Calculated properties

[PBEsol ΔSCF on r2SCAN+rVV10 geometries] clean NiSi(010) (Pnma setting, b the shortest axis), surface Ni atom (bonded to 4 Si, and to 2 C of the adsorbate; 0.2 Å above the adsorbate-free surface's top heavy atom) beside intact adsorbed pyridine, coverage 0.89 per nm² (remark: its lab check passed, but had no case like this; the thin slab distorts; the surface is metastable, as it has a lower form): Ni 2p3/2 chemical shift referenced to the substrate's own Ni 2p3/2 line = -0.49 eV